r2SCAN+rVV10 gives Al/1T-SnS$_{2}$ monolayer (single adatom) (remark: may depend on the cell and k-mesh) a distance to the nearest S atom (at its lowest site) of 2.25 Å, a height above the clean surface's outermost atom (at its lowest site) of -0.05 Å, a Bader charge (at its lowest site) of 2.27 e and a magnitude of its Hirshfeld spin moment (at its lowest site) of 0.00 μB.